DFT results

KAu(110) [Fm-3m] / r²SCAN / surface energy: 0.2 J m⁻²
Mg5TiO6 [P-3m1] / r²SCAN / average volume per atom: 9 Å³/atom